First-principles data

crystal, space group, case, theory, remark, Rh 3d BE shift referenced to the Rh_i defect with charge -1 [eV]
β-Si3N4, P63/m, "interstitial Rh, charge -3, atom: Rh with 4 Si at 2.32 to 2.46 Å and 7 N at 2.60 to 2.94 Å, part of the defect", PBEsol ΔSCF on r²SCAN geometries, "such values missed their lab check, which had only other elements; metastable, as the same atoms form a lower defect", 0.38